Q: What does HSE03 give for the (0 1 0) surface of LaAuS2 (C2/m) (4.6-Å-thick slab)?
A: The calculated minimum direct band gap is 3.071 eV.

Task: estimate the DFT (PBEsol) result for the (010) surface of Cu2SnS3 (Fdd2) (11.4 Å film) (remark: doubtful: the gap is so narrow that the bands may be crossed or inverted).
Answer: calculated minimum direct band gap 0.081 eV

Q: What does DFT-LDA give for the (1 0 0) surface of CsSbF4 (cesium tetrafluoroantimonate) (C2) (15.1-Å-thick slab)?
A: The calculated minimum direct band gap is 4.184 eV.

Q: What does DFT-LDA give for the (11-20) surface of Cs4HgP2 (R-3m) (15.3-Å-thick slab)?
A: The calculated minimum direct band gap is 0.484 eV.

Q: What does HSEsol give for MgGa2GeO6 (C2/c)?
A: The calculated minimum direct band gap is 4.018 eV.

Task: estimate the HSE06 hybrid DFT result for the (11-20) surface of Ca2BiS (R-3m) (4.0-Å-thick slab) (remark: doubtful).
Answer: calculated minimum direct band gap 0.691 eV

Q: What does r2SCAN+SOC give for the (1 0 0) surface of Ruddlesden-Popper distrontium titanate (3.9-Å-thick slab)?
A: The calculated minimum direct band gap is 3.517 eV.

Q: What does BEEF-vdW give for the (0 1 0) surface of BaPb4Se5 (Immm) (12.4-Å-thick slab)?
A: The calculated minimum direct band gap is 1.279 eV.

Task: estimate the r2SCAN meta-GGA result for the (11-20) surface of RbNaPb2As2 (P3m1) (8.5-Å-thick slab).
Answer: calculated minimum direct band gap 0.392 eV

Task: estimate the MGGAC result for the (0001) surface of AgSnCl3 (R-3) (12.0 Å film).
Answer: calculated minimum direct band gap 3.683 eV

Task: estimate the HLE17 result for the (1 1 0) surface of BeZnSe2 (Pmn21) (10.2-Å-thick slab).
Answer: calculated minimum direct band gap 2.007 eV

Q: What does HISS+SOC give for the (11-20) surface of MgCdSeTe (R3m) (11.0-Å-thick slab)?
A: The calculated minimum direct band gap is 2.662 eV.

Q: What does DFT-LDA give for CaZnAsCl (R-3m)?
A: The calculated minimum direct band gap is 1.099 eV.

Q: What does HSE06+D3 give for a nanosheet of AsSe2 (C2/m) (layer count 5)?
A: The calculated minimum direct band gap is 1.710 eV.

Task: estimate the HSEsol result for the (1 0 0) surface of MgZrTiO5 (C2/m) (10.0-Å-thick slab).
Answer: calculated minimum direct band gap 4.381 eV

Q: What does HSE06+D3(BJ) give for a nanosheet of Bi4Sb2S2Te7 (P1) (layer number N = 1)?
A: The calculated minimum direct band gap is 1.519 eV.

Task: estimate the HSE06 hybrid DFT result for ScWN3 (P21/m).
Answer: calculated minimum direct band gap 2.780 eV

Task: estimate the HSE06 hybrid DFT result for the (1 1 0) surface of LaPSe (Pnma) (10.3-Å-thick slab).
Answer: calculated minimum direct band gap 1.091 eV

Task: estimate the HISS+SOC result for RbScTe2 (P63/mmc).
Answer: calculated minimum direct band gap 2.344 eV

Task: estimate the r2SCAN meta-GGA result for the (11-20) surface of RbHgTlCl6 (P312) (10.2-Å-thick slab).
Answer: calculated minimum direct band gap 2.564 eV

Task: estimate the HSE06 hybrid DFT result for a sheet of PdSeICl (P-1) (1 layer).
Answer: calculated minimum direct band gap 2.236 eV

Q: What does HISS give for the (11-20) surface of Zr2N2Te (P63/mmc) (7.3-Å-thick slab)?
A: The calculated minimum direct band gap is 1.693 eV.

Task: estimate the HISS result for the (1 0 0) surface of YCuOSe (P4/nmm) (7.7-Å-thick slab).
Answer: calculated minimum direct band gap 2.227 eV
Measurements on bulk YCuOSe (P4/nmm) find an optical gap of 2.58 eV (polycrystal, bulk sample).

Q: What does GW (G₀W₀@r2SCAN) give for a nanosheet of rhombohedral indium(II) selenide (layer count 2)?
A: The calculated minimum direct band gap is 2.331 eV.
In the lab, bulk InSe (rhombohedral, R3m) shows a smallest direct gap of 1.35 eV.

Task: estimate the PBEsol+D3 result for RbKCl2 (Fm-3m).
Answer: calculated minimum direct band gap 4.670 eV

Task: estimate the r2SCAN meta-GGA result for the (1 1 0) surface of BeSiSb2 (I-42d) (8.2-Å-thick slab).
Answer: calculated minimum direct band gap 0.799 eV

Task: estimate the HSE06 hybrid DFT result for the (1 1 0) surface of K2PdF4 (potassium tetrafluoropalladate(II)) (C2/m) (5.0-Å-thick slab).
Answer: calculated minimum direct band gap 4.302 eV

Q: What does r2SCAN+D3(BJ)-ATM+SOC give for the (1 1 0) surface of CaCuAs (I41md) (5.8-Å-thick slab)?
A: The calculated minimum direct band gap is 0.815 eV.

Task: estimate the r2SCAN meta-GGA result for the (11-20) surface of CdZn2S2Te (P3m1) (6.1-Å-thick slab).
Answer: calculated minimum direct band gap 2.138 eV

Q: What does mTASK give for Ag2ClBr (Fmm2)?
A: The calculated minimum direct band gap is 3.135 eV.

Q: What does HSE06 hybrid DFT give for CsCaSbBr6 (P312)?
A: The calculated minimum direct band gap is 3.885 eV.

Q: What does HISS give for the (11-20) surface of In3Ga2As2Sb3 (R3m) (6.6-Å-thick slab)?
A: The calculated minimum direct band gap is 1.160 eV.